| Compound | System | Functional | Remark | σ_peak (O K-edge absorption, 1st of 5 peaks) [Mb] | O K-edge XANES peak height (absolute cross section, 2nd of 5 peaks) [Mb] | O K-edge NEXAFS cross section at the 3rd of 5 maxima [Mb] | σ_peak (O K-edge, peak 4 of 5) [Mb] | σ_peak (O K-edge, peak 5 of 5) [Mb] |
|---|---|---|---|---|---|---|---|---|
| low-density a-InGaZnO4 (ρ = 5.53 g/cm³) | O atom (neighbours Zn at 1.91 Å (which has 5 O), Zn at 1.95 Å (5 O), In at 2.19 Å (6 O), In at 2.49 Å (5 O)), sample 7, generated by quenching, no defect introduced, smeared by 1 eV, energy axis anchored to the peak position measured for ZnO | r²SCAN with a full core hole | not checked against measurements; a learned potential made the glass | 0.85 | 0.83 | 0.77 | 0.51 | 0.37 |